- 3C-SiC, vacant Si lattice site, net charge +2 e: HSE (remark: rough, as its electronic state depends on the k-points; a lower structure may have been missed; this charge state may not be the stable one) carbon–vacancy separation for the 4 closest carbon atoms 2.11 angstrom
- cubic diamond (C), vacant C lattice site, net charge +2 e: HSE (remark: from a small supercell, whose images affect the defect strongly; a lower structure may have been missed; this charge state may not be the stable one) carbon–vacancy separation for the 4 closest carbon atoms 1.69 angstrom